## low-density non-crystalline InGaZnO4 (mass density 5.24 g/cm³), O atom (bonded to 2 Ga and 2 Zn; 3.97 Å from the defect) at an O vacancy (charge +2; the missing O was bonded to 2 In and 2 Zn; nearest metals In at 2.0 Å, Zn at 2.2 Å, Zn at 2.3 Å, Ga at 3.4 Å and Ga at 3.8 Å)
HSE06 on r2SCAN geometries results
remark: such values missed their lab check; a learned potential made the glass; includes a lasting rearrangement of the glass; the sign means little, as η is near 1
¹⁷O NMR quadrupolar coupling parameter C_Q: -2.86 MHz